DFT results

* MoFe2Pt3 in P4/mmm: PET-OMat-S (machine-learned potential) formation energy from the elements -0.25 eV/atom
* Mg₂Pt₅P₂ in P4/mmm: DFT (LDA) (remark: doubtful: it includes the strain energy of another functional's geometry) formation energy from the elements -0.70 eV/atom
* BaSrTiSnO6 in F-43m: DFT-r2SCAN formation energy from the elements -2.98 eV/atom
* D019 WCo3 in P63/mmc: LAK (remark: doubtful: it includes the strain energy of another functional's geometry) formation energy from the elements 0.32 eV/atom
* TaAg6Pt2 in Immm: DFT-PBEsol formation energy from the elements 0.10 eV/atom
* MgV₂O₆ in C2/m: DFT-PBEsol formation energy from the elements -2.53 eV/atom; vs observed: formation enthalpy = -526.19 kcal/mol, or -2.5353 eV/atom (298 K)
* Y₃Sc₂AlIn₂N₈ in P2/m: DFT (LDA) (remark: doubtful: it includes the strain energy of another functional's geometry) formation energy from the elements -1.43 eV/atom
* Fe₂Cu₄AlIn₇ in C2: DFT-PBEsol formation energy from the elements 0.08 eV/atom
* MgNi₆Ge₆ in P6/mmm: DFT-PBEsol formation energy from the elements -0.33 eV/atom
* Y₂Pd₂Cu₃ in C2/m: DFT-PBEsol formation energy from the elements -0.50 eV/atom
* Cs₃RbNa₂As₂ in P3m1: DFT-PBEsol formation energy from the elements -0.34 eV/atom
* CdHg₄SSe₄ in Imm2: r²SCAN+D3(BJ)+SOC (remark: doubtful: it includes the strain energy of another functional's geometry) formation energy from the elements -0.35 eV/atom
* BaAg₂Ge₂ in I4/mmm: DFT (LDA) (remark: doubtful: it includes the strain energy of another functional's geometry) formation energy from the elements -0.36 eV/atom
* MnPtCu₂ in I4/mmm: PET-OMat-S (machine-learned potential) formation energy from the elements -0.19 eV/atom
* CrTiCN in P4mm: SevenNet-l3i5 (machine-learned potential) formation energy from the elements -0.77 eV/atom
* InGa₂BNP₃ in P1: vdW-DF2 formation energy from the elements -0.13 eV/atom
* Rb₂Pd₃S₄ in Fddd: DFT-r2SCAN formation energy from the elements -0.88 eV/atom
* SnGe4S3Te2 in R3m: DFT-r2SCAN (remark: doubtful: it includes the strain energy of another functional's geometry) formation energy from the elements -0.12 eV/atom
* TiSe₃ in P2₁/m: DFT-r2SCAN (remark: doubtful: it includes the strain energy of another functional's geometry) formation energy from the elements -0.94 eV/atom
* Cs₃CoH₆ in Fm3̄m: SevenNet-0+D3(BJ) (machine-learned potential) formation energy from the elements -0.27 eV/atom
* CdSnSb₂ in I4̄2d: WC formation energy from the elements 0.04 eV/atom
* Al₃GaSb₃As in R3m: DFT-PBEsol formation energy from the elements -0.16 eV/atom
* Zn2SnGeO6 in R3: DFT-r2SCAN formation energy from the elements -1.75 eV/atom
* dehydroxylated pyrophyllite (Al2Si4O11) in P-1: r²SCAN+D3(BJ) formation energy from the elements -3.13 eV/atom